Calculations on the reaction CHC(O)CHCO* → CC(O)CHCO* + H* on Rh(100) with optB88-vdW//rev-vdW-DF2 (remark: the same calculation in rev-vdW-DF2 missed its lab check) yield an activation barrier from the adsorbed reactant of 0.74 eV.